Calculated properties

At the DFT (r2SCAN) level, Sc₄PdInAl₂ (R3̄m, no. 166) shows a field gradient Vzz (Pd) of 3.18 ×10²¹ V/m², a field gradient's asymmetry (Pd) of 0.00, a quadrupole coupling size (Pd) of 50.7 MHz, a highest NQR line (Pd) of 15.2 MHz, a field gradient Vzz (In) of -2.28 ×10²¹ V/m² and a field gradient's asymmetry (In) of 0.00.

At the r2SCAN+U+rVV10 level, VO(SeO3)·H2O (P-1) shows a field gradient Vzz (V) of 1.48 ×10²¹ V/m², a field gradient's asymmetry (V) of 0.06, a quadrupole coupling size (V) of 1.86 MHz, a highest NQR line (V) of 0.399 MHz, a field gradient Vzz (Se) of -35.8 ×10²¹ V/m² and a field gradient's asymmetry (Se) of 0.12.

At the r2SCAN+rVV10 level, BaMg₂As₂ (I4/mmm, no. 139) shows a field gradient Vzz (Ba) of 0.97 ×10²¹ V/m², a field gradient's asymmetry (Ba) of 0.00, a quadrupole coupling size (Ba) of 5.53 MHz, a highest NQR line (Ba) of 2.77 MHz, a field gradient Vzz (Mg) of 0.39 ×10²¹ V/m² and a field gradient's asymmetry (Mg) of 0.00.

At the r2SCAN+rVV10 level, LiTlTeSe₃ (Cmcm, no. 63) shows a field gradient Vzz (Li) of 0.04 ×10²¹ V/m², a field gradient's asymmetry (Li) of 0.98, a quadrupole coupling size (Li) of 0.039 MHz, a highest NQR line (Li) of 0.022 MHz, a field gradient Vzz (Tl) of -4.77 ×10²¹ V/m² and a field gradient's asymmetry (Tl) of 0.61.

At the DFT (r2SCAN) level, Cs₃NaOs₂O₉ (P6₃/mmc, no. 194) shows a field gradient Vzz (Na) of 0.37 ×10²¹ V/m², a field gradient's asymmetry (Na) of 0.02, a quadrupole coupling size (Na) of 0.935 MHz and a highest NQR line (Na) of 0.468 MHz.

At the r2SCAN+U level, Ac₂ZnCrO₆ (P4/mmm, no. 123) shows a field gradient Vzz (Zn) of -6.20 ×10²¹ V/m², a field gradient's asymmetry (Zn) of 0.00, a quadrupole coupling size (Zn) of 18.3 MHz, a highest NQR line (Zn) of 5.48 MHz, a field gradient Vzz (Cr) of -4.36 ×10²¹ V/m² and a field gradient's asymmetry (Cr) of 0.00.

According to DFT (r2SCAN), K₂TlPaF₈ (I4̄m2, no. 119) has a field gradient Vzz (Tl) of -3.85 ×10²¹ V/m², a field gradient's asymmetry (Tl) of 0.00, a field gradient Vzz (Pa) of 0.78 ×10²¹ V/m², a field gradient's asymmetry (Pa) of 0.00, a field gradient Vzz (F) of 4.88 ×10²¹ V/m² and a field gradient's asymmetry (F) of 0.17.

According to r2SCAN+U+rVV10, RbMgCoCl₅ (C2/c, no. 15) has a field gradient Vzz (Rb) of 4.20 ×10²¹ V/m², a field gradient's asymmetry (Rb) of 0.22, a quadrupole coupling size (Rb) of 13.6 MHz, a highest NQR line (Rb) of 6.83 MHz, a field gradient Vzz (Mg) of -1.59 ×10²¹ V/m² and a field gradient's asymmetry (Mg) of 0.65.